Computed values

When a vacancy on the oxygen sublattice in BaSr₂(AsO₄)₂ (R-3m) (site 18h at 0.16 0.84 0.56, in the growth that favours it most) is calculated with r2SCAN with HSE06 band edges (remark: further charges may be stable; The perfect crystal gains by a distortion that a defect or a carrier set off in another calculation, so it is probably unstable at 0 K, and these numbers are for the undistorted form), the defect formation enthalpy with the Fermi energy at midgap is 0.07 eV.
When a vacancy on the hydrogen sublattice in MgMoO₄·H₂O (P-1) (site 2i at 0.42 0.91 0.81, in the growth that favours it most) is calculated with r2SCAN with HSE06 band edges, the defect formation enthalpy with the Fermi energy at midgap is 1.51 eV.
When hydrogen at an interstitial site in AgBSe₂ (I-42d) (in the growth that favours it most) is calculated with r2SCAN with HSE06 band edges, the defect formation enthalpy with the Fermi energy at midgap is 1.00 eV.
We ran r2SCAN with HSE06 band edges on N on O's site in CaHfTi2O7 (P-1) (site 2i at 0.07 0.22 0.79, in the growth that favours it most) (remark: further charges may be stable) and found that its defect formation enthalpy with the Fermi energy at midgap is 1.83 eV.
When interstitial As in Mg3As2 (Ia-3) (in the growth that favours it most) is calculated with r2SCAN with HSE06 band edges (remark: further charges may be stable), the defect formation enthalpy with the Fermi energy at midgap is 1.83 eV.
When a sulfur-for-nitrogen substitution in B1 AlN (in the growth that favours it most) is calculated with r2SCAN with HSE06 band edges, the defect formation enthalpy with the Fermi energy at midgap is 4.40 eV.
We ran r2SCAN with HSE06 band edges on a sulfur-for-nitrogen substitution in pyrite-type PtN₂ (in equilibrium with the phases into which the crystal would decompose) and found that its defect formation enthalpy with the Fermi energy at midgap is 2.14 eV.
We ran r2SCAN with HSE06 band edges on interstitial H in Ag3P11 (Cm) (in the growth that favours it most) and found that its defect formation enthalpy with the Fermi energy at midgap is 1.41 eV.
We ran r2SCAN with HSE06 band edges on Al on Si's site in Cu2HgSiTe2S2 (C2) (in the growth that favours it most) and found that its defect formation enthalpy with the Fermi energy at midgap is 0.53 eV.
We ran r2SCAN with HSE06 band edges on a lithium-for-strontium substitution in Sr₂Bi₂O₂S₃ (C2/m) (in the growth that favours it most) and found that its defect formation enthalpy with the Fermi energy at midgap is 0.39 eV.
When an antimony-for-tellurium substitution in InGeTe₃ (R-3) (in the growth that favours it most) is calculated with r2SCAN+rVV10 with HSE06 band edges, the defect formation enthalpy with the Fermi energy at midgap is 0.85 eV.
We ran r2SCAN with HSE06 band edges on La on Ga's site in NaLaGa4S8 (Fddd) (site 32h at 0.09 0.3 0.25, in the growth that favours it most) and found that its defect formation enthalpy with the Fermi energy at midgap is 1.75 eV.
When interstitial H in BaGa2Ge2O8 (P21/c) (in the growth that favours it most) is calculated with r2SCAN with HSE06 band edges, the defect formation enthalpy with the Fermi energy at midgap is 0.24 eV.
We ran r2SCAN+rVV10 with HSE06 band edges on a vacancy on the fluorine sublattice in PtOF₂ (Pca2₁) (site 4a at 0.15 0.38 0.12, in equilibrium with the phases into which the crystal would decompose) (remark: further charges may be stable) and found that its defect formation enthalpy with the Fermi energy at midgap is 0.43 eV.
We ran r2SCAN+rVV10 with HSE06 band edges on a vacancy on the tellurium sublattice in sphalerite ZnTe (in the growth that favours it most) and found that its defect formation enthalpy with the Fermi energy at midgap is 2.47 eV.
We ran r2SCAN with HSE06 band edges on interstitial Ge in Ge3SiO8 (P3221) (in the growth that favours it most) (remark: further charges may be stable) and found that its defect formation enthalpy with the Fermi energy at midgap is 2.03 eV.